| formula | method | remark | result |
|---|---|---|---|
| Os(0001) on N-ended TaN(11−21) (ε-TaN structure) | r2SCAN+rVV10 | - | interfacial cleavage energy 3.12 J m⁻²; work of adhesion (capped at twice the metal surface energy) 3.12 J m⁻²; Young–Dupré contact angle 98 degrees; interfacial spacing d 1.36 Å |
| YIr on Si(110) | r2SCAN with HSE06 band edges | this method failed its lab check | n-type barrier height 0.42 eV; p-type barrier height 0.70 eV |